monoclinic Ti2ZrGeO8 (space group Cm), point defect Vac_O^0 (site 3 of 8), vs. pure elements, 36 atoms/cell
functional: DFT (PBEsol)
defect formation energy: 4.90 eV

rhombohedral ordered Cd0.25Zn0.75S0.5Se0.5 (space group R3m), point defect Vac_Se^0 (next to 1 Cd and 3 Zn), vs. pure elements, 32 atoms/cell
functional: PET-OMat-S+D3(BJ) (machine-learned potential)
defect formation energy: 3.23 eV

tetragonal VZr2Si2 (space group P4/mbm), neutral vanadium-on-silicon antisite defect, vs. pure elements, 30 atoms/cell
functional: PET-MAD-S 1.6 (machine-learned potential)
defect formation energy: 3.31 eV

tetragonal Al5IrTi (space group P4/mmm), point defect Ti_Al^0 (11-fold site), vs. pure elements, 28 atoms/cell
functional: MS-B86bl
remark: doubtful: it includes the strain energy of another functional's geometry
defect formation energy: 0.17 eV

hexagonal SnLaMg (space group P6_3/mmc), point defect Vac_Mg^0, vs. pure elements, 36 atoms/cell
functional: HSE06 hybrid DFT
remark: doubtful: it includes the strain energy of another functional's geometry
defect formation energy: 0.90 eV

CdAg2P2S6, point defect P_S^0 in a sheet, vs. pure elements, 33 atoms/cell
functional: r²SCAN+D4
defect formation energy: 2.07 eV

NbOCl2Br (space group C2), neutral Nb vacancy, 30-atom cell, from the pure elements
functional: r²SCAN+D3(BJ)
remark: doubtful: it includes the strain energy of another functional's geometry
defect formation energy: 10.92 eV

hexagonal Ir3Cr (space group P6_3/mmc), point defect Vac_Ir^0, 24-atom supercell, Ir-rich conditions
functional: PET-OMat-S (machine-learned potential)
defect formation energy: 2.54 eV

HfSnSSe3, neutral Se vacancy (site 3 of 3) in a sheet, 24-atom cell, from the pure elements
functional: r2SCAN meta-GGA
defect formation energy: 1.18 eV

tetragonal Al6MoTi (space group P4/mmm), point defect N_i^0, vs. pure elements, 32 atoms/cell
functional: HSE06 hybrid DFT
remark: doubtful: it includes the strain energy of another functional's geometry
defect formation energy: -0.04 eV

tetragonal Ga8AgMg2 (space group P4/mmm), point defect Ag_Ga^0 (site 2 of 3), vs. pure elements, 33 atoms/cell
functional: r2SCAN meta-GGA
defect formation energy: -0.14 eV

monoclinic ordered Hg0.875Zn0.125Se0.375Te0.625 (space group Cm), point defect Vac_Hg^0 (site 2 of 7), vs. pure elements, 48 atoms/cell
functional: PBEsol+D3
remark: doubtful: it includes the strain energy of another functional's geometry
defect formation energy: 2.04 eV